Simulation summary

At the PET-OMat-S (machine-learned potential) level, C₃Mo₆N₅Nb₂ in P3m1, no. 156 shows a bulk modulus K of 325 GPa.
At the mBEEF level, Cu₂NiPtSc₂Sn₂ in P4̄m2, no. 115 shows a volume per atom of 16.1 Å^3/atom.
According to DFT (LDA), a neutral Bi monovacancy in AsBi₂Se in R3̄m, no. 166 (pure-element reservoirs, 28-atom supercell) has an E_f of -0.02 eV.
According to DFT-r2SCAN, the (100) surface of HgGeSe in Pmn21 (11.6 Å film) has a surface formation energy of 0.22 J m⁻².
At the r2SCAN+SOC level, a neutral Si monovacancy (site 4 of 4) in CGeSi₂ in Pmc2₁, no. 26 (cell size N_atoms = 32) shows an electronic density of states near the Fermi level (within about 0.4 eV) of 0.191 states/eV per atom.
At the DFT-r2SCAN level, an AsCa₂GaGe(010) slab in P2₁/m, no. 11 (4.1 Å thick) shows an average nearest-neighbor distance ⟨d_NN⟩ of 2.619 Å, a slab thickness d between the centres of the outermost atoms of 2.941 Å and a min. internuclear distance of 2.396 Å.
At the DFT-r2SCAN level, a Ni₄Pt₃(112̄0) slab in R3m, no. 160 (6.6 Å thick) shows an average nearest-neighbor distance ⟨d_NN⟩ of 2.469 Å, a slab thickness d between the centres of the outermost atoms of 5.382 Å and a min. internuclear distance of 2.295 Å.
According to DFT-HSE06, neutral interstitial C in Ge₄IrRh₃ in Pm, no. 6 (cell size N_atoms = 32) has an electronic density of states near the Fermi level (within about 0.4 eV) of 0.182 states/eV per atom.
At the vdW-DF2 level, the (11-20) surface of CoPt2Ni2Si4 in P3m1 (3.9 Å film) (remark: doubtful: it includes the strain energy of another functional's geometry) shows a surface formation energy of 0.96 J m⁻².
At the DFT-PBEsol level, P substituting for Sb in Au₃Sb₂ in Ibam, no. 72 (12.5% P doping) shows an electronic density of states near the Fermi level (within about 0.4 eV) of 0.410 states/eV per atom.
At the DFT-PBEsol level, Fe substituting for Pt in AlCu₂Pt₂ in R3̄m, no. 166 (1-in-14 replacement) shows a substitution energy E_sub of 0.03 eV.
At the BLYP level, a (100) film of Fe2CoPdNi2 (about 11 Å thick (on the ordered crystal's own axes), with Au for the outermost Ni) shows a calculated E_g of 0.00 eV.